Task: estimate the r2SCAN meta-GGA result for KSrBi2O6 [I-42m].
Answer: shear elastic modulus 64 GPa and elastic modulus (E) 163 GPa

Task: estimate the r2SCAN meta-GGA result for Cu2NiSnO4 [P2/m].
Answer: shear elastic modulus 50 GPa and elastic modulus (E) 134 GPa

Q: What does r2SCAN meta-GGA give for ScMg2Zn [F-43m]?
A: The shear elastic modulus is 37 GPa and the elastic modulus (E) is 92 GPa.

Task: estimate the r²SCAN+rVV10 result for ZnGaAsS [R3m].
Answer: shear elastic modulus 42 GPa and elastic modulus (E) 106 GPa

Q: What does r2SCAN meta-GGA give for Cs2TeO3 [P321]?
A: The shear elastic modulus is 8 GPa and the elastic modulus (E) is 21 GPa.

Task: estimate the r2SCAN meta-GGA result for HgPb4 [I4/m].
Answer: shear elastic modulus 7 GPa and elastic modulus (E) 21 GPa

Q: What does r2SCAN meta-GGA give for Ca2InPN4 [P21]?
A: The shear elastic modulus is 59 GPa and the elastic modulus (E) is 152 GPa.

Q: What does r2SCAN meta-GGA give for Cd2AsI [Pna21]?
A: The shear elastic modulus is 10 GPa and the elastic modulus (E) is 26 GPa.

Q: What does r2SCAN meta-GGA give for Ca2MnTaO6 [P21/m]?
A: The shear elastic modulus is 85 GPa and the elastic modulus (E) is 217 GPa.

Task: estimate the DFT (PBEsol) result for TiVN2 [R-3m].
Answer: shear elastic modulus 198 GPa and elastic modulus (E) 493 GPa

Task: estimate the r2SCAN meta-GGA result for Bi12O16(AsO4) [I23].
Answer: shear elastic modulus 30 GPa and elastic modulus (E) 76 GPa

Task: estimate the r2SCAN meta-GGA result for Ca3Ni4B4N3 [I4/mmm].
Answer: shear elastic modulus 84 GPa and elastic modulus (E) 212 GPa

Q: What does r²SCAN+rVV10 give for As4Se5 [P21]?
A: The shear elastic modulus is 7 GPa and the elastic modulus (E) is 18 GPa.

Task: estimate the r²SCAN+U result for Cr2Nb2O11 [R-3m].
Answer: shear elastic modulus 31 GPa and elastic modulus (E) 74 GPa

Task: estimate the r2SCAN meta-GGA result for NaGe2N3 [Cmc21].
Answer: shear elastic modulus 86 GPa and elastic modulus (E) 216 GPa

Q: What does r2SCAN meta-GGA give for Sr5W2N7 [P-1]?
A: The shear elastic modulus is 35 GPa and the elastic modulus (E) is 91 GPa.